With HSE06 at r2SCAN's lattice, we obtain for O_N–F_i in wurtzite gallium mononitride (charge 0, Cs symmetry, local vibrational mode: the highest of 5, mostly of atoms other than the defect's O and F) (remark: may lie within the host's longitudinal optical band) a harmonic vibrational frequency (72-site supercell, single k-point) of 772 1/cm. Calculations on Al on Si's site next to interstitial C in diamond cubic Si (Fd-3m) (net spin 1 μB at charge 0 and 0 μB at charge -1, in a metastable form at charge 0) with HISS (remark: such values missed their lab check) yield a relaxation energy in charge state 0, from the equilibrium geometry of charge state -1 of 0.13 eV, a dimensionless Huang–Rhys coupling constant S for the defect relaxing in charge state 0 from its charge -1 geometry of 3.9, an effective phonon energy ħΩ in charge state 0, along the 0/-1 configuration coordinate of 34 meV, a relaxation energy in charge state -1, from the equilibrium geometry of charge state 0 of 0.13 eV, a dimensionless Huang–Rhys coupling constant S for the defect relaxing in charge state -1 from its charge 0 geometry of 3.8 and an effective phonon energy ħΩ in charge state -1, along the 0/-1 configuration coordinate of 35 meV. With HSE06 on r2SCAN+rVV10 geometries, we obtain for polar orthorhombic (Pca21) Hf0.5Zr0.5O2 with Ba on 6.25% of the cation sites and compensating vacancies on 3.12% of the O sites ((001) film at -2% biaxial strain, one quasi-random Hf15Zr15Ba2O62 cell, lowest unconstrained path found for polarization reversal in 32 formula units) (remark: not checked against measurements; the path passes a structure below both polar states) a polarization reversal barrier of 13.9 meV per formula unit. With r2SCAN with a full core hole, we obtain for an O atom (neighbours Zn at 1.88 Å (which has 4 O), Zn at 1.90 Å (4 O), Zn at 1.94 Å (4 O)) in non-crystalline In-Zn oxide of metal composition In:Zn = 1:5 (undefected host, quenched structure no. 6, broadening width 1 eV, energies corrected to reproduce the experimental peak in ZnO) (remark: not checked against measurements; a learned potential made the glass) a σ_peak (O K-edge absorption, 1st of 3 peaks) of 0.97 Mb, an O K-edge absorption cross section at the 2nd of 3 peaks of 0.59 Mb and an O K-edge absorption cross section at the 3rd of 3 peaks of 0.57 Mb. With LAK on r2SCAN geometries, we obtain for an O atom (bonded to 2 In and 2 Zn; to 3 In and 1 Zn without the defect; 3.87 Å from the defect) at an O vacancy (charge +2; the missing O was bonded to 1 In and 3 Zn; nearest metals Zn at 1.9 Å, Zn at 2.1 Å, In at 2.5 Å, Zn at 2.6 Å and Zn at 3.1 Å) in amorphous oxide with a metal composition of In:Ga:Zn = 2:1:3 (remark: such values missed their lab check; a learned potential made the glass) an oxygen-17 quadrupolar coupling C_Q of 2.65 MHz. With G0W0@ωB97X-D3(BJ)//ωB97X-D3(BJ), we obtain for gaseous WCp(NO) (name: (cyclopentadienyl)(nitrosyl)tungsten) (remark: not checked against measurements; a ground state's spin is unsure; spin-contaminated) an ionization energy of occupied level 7, counted from the highest, degenerate levels grouped of 9.9 eV, an ionization energy of occupied level 8, counted from the highest, degenerate levels grouped of 10.1 eV, an ionization energy of occupied level 9, counted from the highest, degenerate levels grouped of 10.4 eV, an ionization energy of occupied level 10, counted from the highest, degenerate levels grouped of 13.6 eV, an ionization energy of occupied level 11, counted from the highest, degenerate levels grouped of 13.8 eV and an ionization energy of occupied level 12, counted from the highest, degenerate levels grouped of 14.0 eV. Calculations on an O atom (bonded to 4 Zn; 2.98 Å from the defect) at an O vacancy (charge +2; the missing O was bonded to 4 Zn; nearest metals Zn at 2.0 Å, Zn at 2.4 Å, Zn at 2.8 Å, Zn at 2.8 Å and Zn at 3.1 Å) in amorphous In-Zn oxide (In:Zn = 1:2) with r²SCAN (remark: such values missed their lab check; a learned potential made the glass; includes a lasting rearrangement of the glass) yield an oxygen-17 quadrupolar coupling C_Q of 1.92 MHz and a quadrupolar asymmetry parameter η_Q of 0.69. Calculations on the reactant complex of the gas-phase reaction Hf(N(CH3)2)3Cp + HOSiH2OSiH2OH → Hf(OSiH2OSiH2OH)(N(CH3)2)2Cp + HN(CH3)2 (singlet; path: direct proton transfer from the second OH; second reactant: a molecular model of a pair of neighbouring silanols; surface modeled: silica) with PBE0-D3(BJ)//ωB97X-D3(BJ) (remark: not checked against measurements) yield an enthalpy relative to the separated reactants at 298 K of -76.6 kJ mol⁻¹. Calculations on RuCl4 adsorbed on Al-terminated RuAl(100) precovered with 14.9 Al per nm² (1.07 nm² cell) with rev-vdW-DF2 (remark: this method missed its lab check on clean surfaces; an adsorbed state may be short-lived; the layer is metastable) yield an E_ads (negative if bound) of -5.81 eV and an adsorption energy difference from the bare surface (positive if weaker) of 1.03 eV. With harmonic transition-state theory on optB88-vdW//rev-vdW-DF2, we obtain for the elementary step SiF2I* → SiFI* + F* on the Si-terminated (210) surface of HfSi (cell with b < c < a) (remark: the same calculation in rev-vdW-DF2 missed its lab check on barriers) a log10 of the rate constant of the forward reaction in s⁻¹ at 200 °C of 9.7, a log10 of the rate constant of the forward reaction in s⁻¹ at 300 °C of 10.3, a log10 of the rate constant of the forward reaction in s⁻¹ at 400 °C of 10.7 and a log10 k_b (s⁻¹ per site, unit coverages) at 300 °C of 10.1. Calculations on an O atom (bonded to 4 Zn at 1.97 to 2.00 Å) in amorphous oxide with a metal composition of In:Ga:Zn = 1:3:6 (melt-quench model no. 7, without defects) with r2SCAN with semicore states (remark: such values missed their lab check; a learned potential made the glass) yield an oxygen-17 quadrupolar coupling C_Q of 1.72 MHz. Calculations on Y_Zr–Y_Zr in ordered Hf0.5Zr0.5O2 (Pc) (polar orthorhombic phase, Hf and Zr in alternate (001) planes, charge -1, spin 1/2, about C1 symmetry, nucleus: Y with 8 O at 2.15 to 3.05 Å, part of the defect, 2.4 Å from the atom with the most spin) with HSE (remark: this charge is never the stable one; the isotropic part lacks core polarization) yield a ⁸⁹Y isotropic hyperfine coupling constant of 1.18 MHz and an Y-89 axial HFCC b (A∥ = a_iso + 2b) of -0.59 MHz.